Calculated properties

- orthorhombic CaNi2O4 (calcium nickel oxide) (space group Pbcm): r2SCAN+U rate of change of the band gap with pressure -7.4 meV/GPa, calculated band gap volume deformation potential 1.08 eV, calculated derivative of the smallest direct gap with respect to ln V 1.75 eV, log-log slope of magnetic moment versus volume 0.94, bulk modulus of elasticity 145 GPa
- tetragonal Li7NbN4 (lithium niobium nitride) (space group P42/nmc): r2SCAN shifted to the HSE06 gap direct-transition absorption onset at α = 1 × 10⁴ cm⁻¹ 4.46 eV, calculated absorption edge offset above Eg 0.49 eV, direct-transition absorption onset at α = 10 × 10⁴ cm⁻¹ 4.77 eV, absorption coefficient at 589 nm from direct transitions 0.00 per μm, ideal solar cell efficiency η (thickness L = 0.5 μm, direct absorption) 0.0 %